[DFT-PBEsol] PdCu2 (I4/mmm): density = 10.40 g/cm³, states at Fermi level = 0.29 per eV per atom
[a calculation of effective masses (r2SCAN on HSE06+D3's structure, without spin-orbit coupling)] SiSbH (Cmc21): mean hole mass = 0.41 mₑ, density-of-states mass of the electrons = 0.32 mₑ, electron mass in the lightest direction = 0.17 mₑ, electron mass in the heaviest direction = 0.67 mₑ, electrons' distance to the next band at their edge = 1.58 eV, density-of-states mass of the holes = 1.20 mₑ